First-principles data

WC predicts that a 2D slab of AlGaCdS4 (on the lattice of AlGaMgS4) has a density of states within about 0.2 eV of the Fermi level of 0.250 states/eV per atom. WC predicts that PtPb4 [Ccce] has a density of states within about 0.2 eV of the Fermi level of 0.404 states/eV per atom.